First-principles data

With HSE06 on r2SCAN geometries, we obtain for an O atom (bonded to 2 In, 1 Ga and 1 Zn; 3.96 Å from the defect) at an O vacancy holding one H (charge +1; as H on metal; the missing O was bonded to 3 In and 1 Zn; nearest metals Zn at 2.0 Å, In at 2.0 Å, In at 2.7 Å, In at 3.1 Å and Ga at 3.3 Å) in InGaZnO₄ (amorphous, quench rate = 3 K/ps) (remark: such values missed their lab check; a learned potential made the glass) a C_Q(¹⁷O) of 4.79 MHz.

With HISS, we obtain for Ru on the Zr site in baddeleyite (ZrO₂) (net magnetization 0 μB (q = -2), 1 μB (q = -3)) (remark: one charge is never the lowest (negative U)) a total mass-weighted distortion ΔQ (-2/-3) of 10.56 amu^½ Å and a largest single-atom relaxation between charge states -2 and -3 of 0.99 Å.

With RPBE//r2SCAN+rVV10, we obtain for the reaction HF(g) → HF(surface, split or whole) on rearranged F-containing amorphous HfO₂ after adsorption of 3.3 HF/nm² (simulation cell with a 1.20 nm² cross-section parallel to the surface) (remark: not checked against measurements; a rebuilt layer, which a real surface needn't reach; one patch of a glass that a learned potential made) a ΔE_r averaged over coverage from 0 to this value of -0.88 eV and a coverage-averaged reaction energy, 1.7 nm⁻² → this coverage of -0.98 eV.

With harmonic transition-state theory on RPBE//rev-vdW-DF2, we obtain for ligand dissociation AlH(acac)* → acac* + AlH* on the (0001) facet of Ru (acac: acetylacetonate) a log10 of the rate constant of the forward reaction in s⁻¹ at 200 °C of -11.5, a log10 of the rate constant of the forward reaction in s⁻¹ at 300 °C of -7.5, a log10 of the rate constant of the forward reaction in s⁻¹ at 400 °C of -4.6 and a log₁₀(k_−1/s⁻¹), reverse step, per site with θ = 1 for each reacting adsorbate, T = 300 °C of 10.9.

Calculations on gaseous FeO(OH)2 (name: dihydroxooxoiron) with PBE0-D3(BJ)//ωB97X-D3(BJ) (remark: not checked against measurements) yield a vertical ionization energy of 10.29 eV, an E(neutral) − E(anion) with both at the neutral equilibrium geometry of 2.09 eV and an anion VDE of 3.18 eV.

With HISS, we obtain for an O vacancy near the interface of Si4O5N2 on Si(001) (4.7 Å into the amorphous Si4O5N2 from interface 1, at a site bonded to 2 Si, Fermi level at the VBM of Si, against O2 molecules) (remark: one site in one model; the defect moves or rebonds away from this site; probably a metastable form; not checked against measurements) an E_f (q = +1) of 6.60 eV.

With r2SCAN+rVV10, we obtain for the anatase polymorph of TiO₂ with 2 O-site vacancies and substitution of 4 Ti by Sc per 8 formula units (most stable configuration found, cell and ions fully relaxed, C2/m symmetry, ideal anatase axes (a ≤ b)) (remark: not checked against measurements; the anatase cell is partly reconstructed) a cell parameter a of 3.550 Å, a lattice constant b of 3.940 Å, a c-axis lattice constant of 10.515 Å, a formula unit volume V_fu of 35.67 Å^3 and a largest deviation of α, β or γ from 90° of 13.6 degrees.

With RPBE//r2SCAN+rVV10, we obtain for the reaction SiH4(g) → SiH3* + H* (dissociative adsorption) at two neighbouring top atoms (bare Si and bare Si) on Si(111) with H termination away from the reaction site (cell cross-section 1.15 nm² parallel to the surface) (remark: not checked against measurements) a binding energy before reaction (negative if bound) of 0.11 eV and an energy of the product relative to the separated reactants of -2.06 eV.

Calculations on the gas-phase dissociative electron attachment e⁻ + BBr3(SMe2) → BBr2(SMe2)⁻ (as loosely held pieces) + Br with CCSD(T)//ωB97X-D3(BJ) (remark: not checked against measurements; a ground state's spin is unsure) yield a thermochemical threshold at 0 K of 3.00 eV.

With TASK on r2SCAN geometries, we obtain for InP (F-43m) with Ge on 3.7% of the P sites (7.3×10²⁰ cm⁻³) (periodic array of neutral dopants, at the undoped r2SCAN+rVV10 lattice, no spin-orbit coupling) (remark: not checked against measurements) a height of the valence-band maximum (VBM) above the Fermi energy of 0.194 eV and a Fermi level position below the conduction band minimum of 1.831 eV.

With transition-state theory on r2SCAN+rVV10, we obtain for the reaction Hf(OtBu)4 → C16H35HfO4* + H* (by C-H scission; Hf(OtBu)4 = tetrakis(tert-butoxo)hafnium) at a full inhibitor layer of ethanol (bound by EtOH → C2H5O* + ½ H2; 6.7 per nm²) on clean tungsten (110) surface (surface cell area 1.48 nm², p = 10 Pa) (remark: not checked against measurements; a product has no bond to the surface, and might desorb; an unconfirmed saddle; with estimated vibrations) a common logarithm of the rate coefficient for the reverse process (per second) at 250 °C of 6.0.

Calculations on the reaction [C5H7O2]* + WF6 → F* + [C5H7O2]WF5 at a full inhibitor layer of acetylacetone (enol) (bound by Hacac + NH2* → C5H7O2* + NH3; 3.4 per nm²) on amorphous Si₃N₄ surface with 4.3 NH₂ nm⁻² and 4.3 NH nm⁻² (cell footprint 1.16 nm²) with rev-vdW-DF2//r2SCAN+rVV10 (remark: not checked against measurements; its edge-sharing tetrahedra may be unusually reactive; one patch of a glass that a learned potential made; the slab has a lower form) yield a final-state energy with products adsorbed, relative to reactants at infinite separation of -0.54 eV and a reaction energy to the fully separated products, referenced to the separated reactants of -0.17 eV.

Calculations on Cu_Rh at the Σ5 (310)[001] STGB of CsCl-type RhAl (solute on the most highly compressed Rh site, 0.84 nm² of boundary per solute atom) with r2SCAN (remark: not checked against measurements) yield a ΔE_seg from a substitutional site in bulk RhAl (negative = attractive) of -0.19 eV.

Calculations on an O atom (of a hydroxyl; neighbours In at 2.18 Å (which has 6 O), In at 2.30 Å (6 O), In at 2.42 Å (5 O); H at 0.972 Å; 0.97 Å from the defect) at interstitial H (charge -1; as a hydroxyl; nearest metals In at 2.7 Å, In at 2.8 Å, In at 2.9 Å, In at 3.0 Å and Zn at 3.1 Å) in amorphous In-Ga-Zn oxide (In:Ga:Zn = 3:1:1) with r2SCAN (remark: not checked against measurements; a learned potential made the glass; metals trap two of the electrons, and in HSE06 such forms are almost never as stable as charge +1; includes a lasting rearrangement of the glass; without the cell's charged background, about 0.2 eV higher per unit of positive charge; with the core hole its sign may differ) yield an O 1s XPS binding energy shift (initial-state approximation) referenced to the mean of all O sites in the defect-free film of 0.21 eV and an initial-state O 1s core-level shift (CLS) from the same atom's binding energy in the pristine structure of 0.51 eV.

Calculations on an O atom (bonded to 1 In, 2 Ga and 1 Zn; 2.58 Å from the defect) at an O vacancy holding one H (charge +1; as H on metal; the missing O was bonded to 1 In and 3 Ga; nearest metals Ga at 1.6 Å, Ga at 2.3 Å, In at 2.4 Å, Ga at 2.5 Å and Ga at 3.1 Å) in amorphous phase of In-Ga-Zn-O with 1:3:2 cation stoichiometry with r2SCAN (remark: not checked against measurements; a learned potential made the glass; without the cell's charged background, about 0.2 eV higher per unit of positive charge; with the core hole its sign may differ) yield an O 1s XPS binding energy shift (initial-state approximation) referenced to the mean of all O sites in the defect-free film of 0.54 eV and an initial-state O 1s core-level shift (CLS) from the same atom's binding energy in the pristine structure of 0.20 eV.

With rev-vdW-DF2, we obtain for C* on Si-terminated C54-TiSi₂(111) (Si precoverage 13.2 nm⁻²) (1.36 nm² of surface per periodic cell) (remark: this method missed its lab check on clean surfaces; the surface itself rearranges; the search may have missed a lower arrangement of the layer) a ΔΔE_ads vs. clean surface (positive = weaker binding) of -0.06 eV.